* TlIn5S8 [C2/m, no. 12], reaction: uptake_O2: RPA, on the same equation (remark: with the correction of another form of a product) exothermicity of O2 uptake (RPA) 3.93 eV per molecule
* Fe3CoIr2 [Cmmm, no. 65]: r2SCAN total magnetic moment per atom 2.12 Bohr magnetons per atom
* La3MoO6 [C2, no. 5]: r2SCAN ρ_calc 6.06 g/cc, energy relative to the most stable decomposition products 78 meV atom⁻¹, cohesive energy 6.66 eV atom⁻¹
* VBi3 [Cmce, no. 64], (100) face: r²SCAN+rVV10 WF 4.13 eV
* Mg2TiO4 [P1]: r2SCAN theoretical band gap 2.14 eV
* AlGe5Bi2 [C2/m, no. 12]: r²SCAN+rVV10 atomic volume 25.8 A^3/atom
* BiMoSbSe5 [Pbam]: r²SCAN+rVV10 maximum local magnetic moment 1.13 μB, saturation magnetic polarisation Js 0.00 T, modulus of the electron spin polarization P(EF) 0.00 %, magnetic energy difference ΔE = E_other − EFM (lowest-energy other order) -11 meV per magnetic atom
* Zn2HfO4 [Pc]: r2SCAN ρ_calc 7.69 g/cc, energy relative to the most stable decomposition products 41 meV atom⁻¹, cohesive energy 5.48 eV atom⁻¹